First-principles data

crystal  case  theory  remark  vertical transition level for charge -1 to -2 above the VBM of 4H-SiC [eV]  Franck-Condon shift in the final state of the -1 → -2 charge transition [eV]  vertical transition level for charge -2 to -1 above the VBM of 4H-SiC [eV]  Franck-Condon shift in the final state of the -2 → -1 charge transition [eV]  ΔQ (-1/-2) [amu^½ Å]
carbon vacancy near the interface of SiO2 with the two polar faces of 4H-SiC in model 3  3.2 Å into the 4H-SiC from interface 2, the C face, (000-1), of 4H-SiC against SiO2, at a site bonded to 4 Si  HSE06  one site in one model; a metastable level; the carrier is trapped on other atoms nearby; involves a charge that breaks a bond of the interface's own; this method missed its lab check  3.00  0.50  2.03  0.47  1.2